First-principles data

AlPtCaBa (R3m) / r²SCAN+rVV10 / fractional change in magnetic moment per fractional change in volume -3.09 / bulk modulus 23.5 GPa
V6CrPt (Amm2) / DFT-r2SCAN / fractional change in magnetic moment per fractional change in volume 10.9 / bulk modulus 178 GPa
Mn4As3 (C2/m) / DFT-r2SCAN / fractional change in magnetic moment per fractional change in volume 0.59 / bulk modulus 65.3 GPa
Mn4AgLa3O12 (P2) / r²SCAN+U / fractional change in magnetic moment per fractional change in volume 0.48 / bulk modulus 184 GPa
Ir2EuSi2 (I4/mmm) / DFT-r2SCAN / fractional change in magnetic moment per fractional change in volume 0.05 / bulk modulus 140 GPa
Co3GaGe2 (P6/mmm) / DFT-r2SCAN / fractional change in magnetic moment per fractional change in volume 4.99 / bulk modulus 145 GPa
Ga2CoY2 (C2/m) / DFT-r2SCAN / fractional change in magnetic moment per fractional change in volume 1.05 / bulk modulus 74.9 GPa
PdFe2Zr5 (I4/mcm) / DFT-r2SCAN / fractional change in magnetic moment per fractional change in volume 2.36 / bulk modulus 109 GPa
Y3N2 (R-3m) / r²SCAN+rVV10 / fractional change in magnetic moment per fractional change in volume -0.16 / bulk modulus 103 GPa
Al4Ru3Fe (I4/mmm) / DFT-r2SCAN / fractional change in magnetic moment per fractional change in volume 0.88 / bulk modulus 194 GPa
MgCu4Sn-type Ni4MgNd / DFT-r2SCAN (remark: 4f moments left out) / fractional change in magnetic moment per fractional change in volume 2.98 / bulk modulus 125 GPa
IrVSi (P-6m2) / DFT-r2SCAN / fractional change in magnetic moment per fractional change in volume 3.59 / bulk modulus 206 GPa